Simulation summary

crystal; symmetry; case; theory; remark; energy of formation [eV]
Cs3K2AuAs2; R-3m; neutral Ar interstitial, 32-atom cell, from the pure elements; PBEsol; -; 1.48
LaAuOS; Cmme; neutral Au vacancy, 32-atom cell, from the pure elements; HSE06; doubtful: it includes the strain energy of another functional's geometry; 0.92
MoSiC2; R3m; Si_i^×, 28-atom cell, from the pure elements; revTPSS; doubtful: it includes the strain energy of another functional's geometry; 0.13
Ti4MoRu3; P4/mmm; neutral Mo vacancy, 32-atom cell, from the pure elements; PET-OMAD-S (machine-learned potential); -; 1.76
SnCd3Pb4Se8; Pm; V_Cd^× (site 1 of 3), 32-atom cell, from the pure elements; PBEsol; -; 1.25
Ti2InGa; P4/mmm; neutral O interstitial, 32-atom cell, from the pure elements; r²SCAN+D3(BJ)-ATM; -; -3.12
VLi7N4; P42/nmc; N_Li^× (next to 4 Li, 4 N and 2 V), 48-atom cell, from the pure elements; PET-OMat-S (machine-learned potential); -; 3.06
YHf2Zn6; P6/mmm; neutral Zn-on-Hf antisite, 27-atom cell, from the pure elements; MACE-MPA-0 (machine-learned potential); -; 1.01
AuKS3; C2/c; V_K^×, 30-atom cell, from the pure elements; HSE06; doubtful: it includes the strain energy of another functional's geometry; 3.52
AgPt7; Fm-3m; V_Pt^× (next to 2 Ag and 10 Pt), 32-atom cell, Ag-rich; HSE06; doubtful: it includes the strain energy of another functional's geometry; 1.20
Mn3TeO8; P2; Li_i^×, 24-atom cell, from the pure elements; r2SCAN; -; -2.37
NiRb2Br4Cl2; I4/mmm; Rb_i^×, 36-atom cell, from the pure elements; MACE-MPA-0 (machine-learned potential); -; -2.18
ZnAuMg2Ba; I4mm; V_Ba^×, 25-atom cell, from the pure elements; PBEsol; -; 2.81
ZnKRbGe; Amm2; K_i^×, 32-atom cell, from the pure elements; PBEsol; -; 1.44
MoRu2Ni; P4/mmm; neutral Mo-on-Ni antisite, 32-atom cell, from the pure elements; HSE06; doubtful: it includes the strain energy of another functional's geometry; 0.69
Ir2Ru4MoW; Amm2; V_Ru^× (site 2 of 3), 32-atom cell, from the pure elements; HSE06; doubtful: it includes the strain energy of another functional's geometry; 3.36
FeLa2Ge4; Amm2; V_Ge^× (site 4 of 4), 35-atom cell, from the pure elements; MACE-MPA-0 (machine-learned potential); -; 1.70
Ti2Nb2CN3; P4mm; neutral C-on-N antisite (site 3 of 3), 32-atom cell, from the pure elements; SCAN+rVV10; doubtful: it includes the strain energy of another functional's geometry; 1.03
VTiC; I-4m2; v_C^× (next to 4 Ti and 2 V), 30-atom cell, from the pure elements; MACE-MPA-0 (machine-learned potential); -; 2.33
InBa3S4Cl; I4/mcm; V_In^×, 36-atom cell, from the pure elements; r²SCAN+D4; doubtful: it includes the strain energy of another functional's geometry; 4.84
InPd6Mn; P4/mmm; V_In^×, 32-atom cell, from the pure elements; PBEsol; -; 3.51
Ag4GaSn; C2/m; neutral B interstitial, 24-atom cell, from the pure elements; r²SCAN+SOC; doubtful: it includes the strain energy of another functional's geometry; 1.89
AlPd6Ba2B; C2/m; V_Pd^×, 30-atom cell, from the pure elements; PBEsol; doubtful: it relaxed to a cell whose proportions differ from the given one's by over 8%; 1.45
Pb2HgBr4; C2/m; Br_Hg^×, 35-atom cell, from the pure elements; LDA; doubtful: it includes the strain energy of another functional's geometry; -0.18
Au3Pd12Mn; P4/mmm; V_Pd^× (site 2 of 5), 32-atom cell, from the pure elements; r2SCAN; -; 1.02
Ta5Ti5Si6; Amm2; Ti_Ta^× (next to 5 Si, 6 Ta and 4 Ti), 32-atom cell, from the pure elements; PBEsol; -; -0.24
Ta2NiS6; -; V_Ta^× in a sheet, 27-atom cell, from the pure elements; AM05; doubtful: it includes the strain energy of another functional's geometry; 6.22
NiPt6W; P4/mmm; B_i^×, 32-atom cell, from the pure elements; PBEsol; -; -0.18
Ga2In4PAs5; Pm; In_Ga^× (site 1 of 2), 24-atom cell, from the pure elements; HSE06; doubtful: it includes the strain energy of another functional's geometry; 0.20
Bi2Pb2S3Po2; P-3m1; Po_i^×, 36-atom cell, from the pure elements; BEEF-vdW; doubtful: it includes the strain energy of another functional's geometry; 1.74
TaScBa2O6; Amm2; O_i^×, 30-atom cell, from the pure elements; PBEsol; -; 0.74
Pd9ZrSb2; P4/mmm; V_Pd^× (site 4 of 4), 24-atom cell, from the pure elements; r2SCAN; -; 1.53